Calculated properties

When N at a vacancy of Si near Si on Ti's site in pentatitanium trisilicide (Ti₅Si₃) (P6₃/mcm) (substituting one 4d Ti atom) is calculated with DFT (PBEsol) (remark: not checked against measurements; probably only metastable against splitting into two defects), the formation energy relative to that of interstitial N next to a vacancy of Ti, vacancy on the 4d Ti site is -0.62 eV.